HSE06 run on diamond-cubic germanium, O_i–B_Ge pair, at the measured lattice, charge -1, C1 but nearly Cs symmetry finished: length of the O–B bond at the defect center in a supercell of 64 lattice sites with single-k-point sampling = 1.368 angstrom